{"formula": "Li2MgNi3O8", "sg": "P4332", "case": "(100) surface", "xc": "r2SCAN", "adsorption energy of H by the try's functional [eV]": -2.69}
{"formula": "Ce2ThCmO8(111)", "sg": "P4/mmm", "xc": "r2SCAN", "adsorption energy of H by the try's functional [eV]": -2.07}